Computed values

Q: What does PBEsol+D3 give for trigonal indium antimonide InSb2 in P-3m1?
A: The formation enthalpy is 0.0 eV per atom.

Q: What does r²SCAN give for MgHgZn2S4 in I-42m?
A: The formation enthalpy is -1.0 eV per atom.

Q: What does PBEsol give for triclinic SnSiO4 in P1?
A: The formation enthalpy is -2.1 eV per atom.

Q: What does rVV10 give for monoclinic BiSb3S4TeSe in Cm?
A: The formation enthalpy is -0.3 eV per atom.

Q: What does SevenNet-l3i5 (machine-learned potential) give for monoclinic Cd4Pb2Se3STe2 in C2?
A: The formation enthalpy is -0.5 eV per atom.

Q: What does LDA give for rhombohedral Rb-K-Ag-Bi compound Rb3K2AgBi2 in R-3m?
A: The formation enthalpy is -0.4 eV per atom.

Q: What does PET-MAD-S 1.6 (machine-learned potential) give for Ca2Ir2GaSi in P4mm?
A: The formation enthalpy is -0.8 eV per atom.

Q: What does AM05 give for tetragonal magnesium cadmium telluride MgCd3Te4 in I-42m?
A: The formation enthalpy is -0.5 eV per atom.

Q: What does r²SCAN+D3(BJ) give for trigonal yttrium aluminum selenide YAlSe3 in P3m1?
A: The formation enthalpy is -1.5 eV per atom.

Q: What does LDA give for tetragonal calcium yttrium tin oxide CaY2SnO in P4/mmm?
A: The formation enthalpy is -1.7 eV per atom.

Task: estimate the WC result for rhombohedral Ba2CaZn3O3S3 in R3 (remark: doubtful: it includes the strain energy of another functional's geometry).
Answer: formation enthalpy -1.8 eV per atom

Task: estimate the r²SCAN result for triclinic Sb2Te2SeS in P-1 (remark: doubtful: this method may have relaxed the cell to another structure than the given one).
Answer: formation enthalpy -0.2 eV per atom

Task: estimate the rVV10 result for MgBe4S2Se3 in R3m (remark: doubtful: it includes the strain energy of another functional's geometry).
Answer: formation enthalpy -1.0 eV per atom

Task: estimate the SevenNet-l3i5 (machine-learned potential) result for tetragonal scandium nickel rhodium silicide ScNiRhSi2 in I-4m2.
Answer: formation enthalpy -0.9 eV per atom

Q: What does LDA give for NaLi3S2 in P-4m2?
A: The formation enthalpy is -1.3 eV per atom.

Q: What does PBEsol give for MgAl2B2O7 in R32?
A: The formation enthalpy is -2.8 eV per atom.

Q: What does r²SCAN give for orthorhombic GaAl3P3As in Pmm2?
A: The formation enthalpy is -0.7 eV per atom.

Task: estimate the mBEEF result for orthorhombic Ti-Rh-Al compound Ti2RhAl5 in Cmmm (remark: doubtful: it includes the strain energy of another functional's geometry).
Answer: formation enthalpy -0.6 eV per atom

Q: What does LDA give for orthorhombic Mo-Rh-Pt compound Mo2RhPt in Pmmm (remark: doubtful: it includes the strain energy of another functional's geometry)?
A: The formation enthalpy is -0.3 eV per atom.

Q: What does PET-OMat-S (machine-learned potential) give for tetragonal Ti-W-Ga compound TiW2Ga in P4/mmm?
A: The formation enthalpy is 0.0 eV per atom.

Task: estimate the r²SCAN+D3(BJ) result for rhombohedral K3NbSeTe3 in R3m (remark: doubtful: it includes the strain energy of another functional's geometry).
Answer: formation enthalpy -1.0 eV per atom

Task: estimate the r²SCAN result for KGaS2 in I4/mcm.
Answer: formation enthalpy -1.2 eV per atom

Q: What does AM05 give for monoclinic Ca4Rh2NiPdZn2 in Cm (remark: doubtful: it includes the strain energy of another functional's geometry)?
A: The formation enthalpy is -0.4 eV per atom.

Q: What does PET-MAD-S 1.6 (machine-learned potential) give for monoclinic CsHgBrI2 in P2_1/m?
A: The formation enthalpy is -1.2 eV per atom.

Q: What does vdW-DF3-opt1 give for CsMg3ZnPAs2 in Pmm2?
A: The formation enthalpy is -0.6 eV per atom.

Task: estimate the HSE06 result for rhombohedral Ga3Al2AsSb4 in R3m.
Answer: formation enthalpy -0.3 eV per atom

Task: estimate the AM05 result for orthorhombic indium gallium aluminum arsenide InGa2AlAs4 in Pmm2 (remark: doubtful: it includes the strain energy of another functional's geometry).
Answer: formation enthalpy -0.3 eV per atom

Q: What does TM give for tetragonal calcium silver selenide CaAg2Se4 in I4_1/a?
A: The formation enthalpy is -0.5 eV per atom.

Q: What does PBEsol give for tetragonal Pt-Cu-In compound PtCu2In in I-4m2?
A: The formation enthalpy is -0.2 eV per atom.

Task: estimate the vdW-DF3-opt1 result for orthorhombic Al2Ga2P2AsSb in Pmm2.
Answer: formation enthalpy -0.4 eV per atom

Q: What does LDA give for BaCaH2N2 in I41md (remark: doubtful: it includes the strain energy of another functional's geometry)?
A: The formation enthalpy is -0.9 eV per atom.

Task: estimate the HSE06 result for orthorhombic vanadium tantalum niobium carbide VTa2NbC4 in Cmmm.
Answer: formation enthalpy -0.7 eV per atom